{"formula": "PdIn", "sg": "No. 12", "case": "Pd_{In}[0] center (next to 5 In and 6 Pd), In-rich limit, 30-atom supercell", "xc": "DFT-PBEsol", "defect formation energy [eV]": 2.07}
{"formula": "MgSc2Pd3", "sg": "P4/mmm", "case": "neutral Sc vacancy, 24-atom cell, from the pure elements", "xc": "DFT-HSE06", "remark": "doubtful: it includes the strain energy of another functional's geometry", "defect formation energy [eV]": 2.79}
{"formula": "Nb5B2As", "sg": "No. 69", "case": "N_{i}[0] center, 32 atoms per supercell, pure elements as reference", "xc": "AM05", "remark": "doubtful: it includes the strain energy of another functional's geometry", "defect formation energy [eV]": -0.15}
{"formula": "CrTi3C2N2", "sg": "No. 99", "case": "v_{C}[0] center (next to 1 Cr and 5 Ti), 32 atoms per supercell, pure elements as reference", "xc": "DFT-HSE06", "remark": "doubtful: it includes the strain energy of another functional's geometry", "defect formation energy [eV]": 1.24}
{"formula": "MnFe6Co", "sg": "I4/mmm", "case": "neutral Fe vacancy (next to 2 Co, 4 Fe and 2 Mn), 32-atom cell, from the pure elements", "xc": "DFT-r2SCAN", "defect formation energy [eV]": 1.81}
{"formula": "Ta2NbWS8", "sg": "No. 25", "case": "W_{Ta}[0] center (site 1 of 2), 24 atoms per supercell, pure elements as reference", "xc": "optB88-vdW", "remark": "doubtful: it includes the strain energy of another functional's geometry", "defect formation energy [eV]": 0.72}
{"formula": "GeSi3C3Sn", "sg": "C2", "case": "neutral Si-on-Sn antisite, 32-atom cell, from the pure elements", "xc": "r²SCAN+SOC", "defect formation energy [eV]": -1.00}
{"formula": "CaPd2Ag4", "sg": "I4/mmm", "case": "neutral Ag-on-Pd antisite, 28-atom cell, from the pure elements", "xc": "optB86b-vdW", "remark": "doubtful: it includes the strain energy of another functional's geometry", "defect formation energy [eV]": 0.24}
{"formula": "Ba3MgFe2O9", "sg": "P-3m1", "case": "neutral Fe vacancy, 30-atom cell, from the pure elements", "xc": "DFT-PBEsol", "defect formation energy [eV]": 8.96}
{"formula": "GeSi11C2", "sg": "Cm", "case": "neutral Si vacancy (site 11 of 11), 28-atom cell, from the pure elements", "xc": "DFT (LDA)", "remark": "doubtful: it includes the strain energy of another functional's geometry", "defect formation energy [eV]": 2.54}
{"formula": "CaNiSb2", "sg": "P4/nmm", "case": "neutral Sb-on-Ni antisite, 32-atom cell, from the pure elements", "xc": "DFT-HSE06", "remark": "doubtful: it includes the strain energy of another functional's geometry", "defect formation energy [eV]": 1.69}
{"formula": "TiSi4C5", "sg": "No. 8", "case": "C_{Si}[0] center (site 4 of 4), 30 atoms per supercell, pure elements as reference", "xc": "DFT (LDA)", "remark": "doubtful: it includes the strain energy of another functional's geometry", "defect formation energy [eV]": 4.06}